First-principles data

an In vacancy near the interface of Al2O3 on As-terminated In0.5Ga0.5As(001), 5.4 Å into the In0.5Ga0.5As from interface 2, the lower As-terminated (001) face of In0.5Ga0.5As against Al2O3, at a site bonded to 4 As / HSE06 (remark: one site in one model; one charge is only metastable; the defect moves or rebonds away from this site; this method missed its lab check; includes rebonding) / position of the vertical +2 → +1 level above the top of the valence band of In0.5Ga0.5As: 0.40 eV / ionic relaxation energy in charge state +1 after a vertical transition from charge state +2: 0.44 eV / mass-weighted distortion ΔQ (+2/+1): 13.4 amu^½ Å
Ga_As defect close to the pseudomorphic In0.5Ga0.5As-on-InP(001) interface, 1.0 Å into the In0.5Ga0.5As from interface 1, at a site bonded to 1 Ga + 3 In / HSE06 (remark: one site in one model; one charge is only metastable; this method missed its lab check) / position of the vertical -1 → -2 level above the top of the valence band of In0.5Ga0.5As: 1.09 eV / ionic relaxation energy in charge state -2 after a vertical transition from charge state -1: 0.23 eV / position of the vertical -2 → -1 level above the top of the valence band of In0.5Ga0.5As: 0.65 eV / ionic relaxation energy in charge state -1 after a vertical transition from charge state -2: 0.21 eV / mass-weighted distortion ΔQ (-1/-2): 3.4 amu^½ Å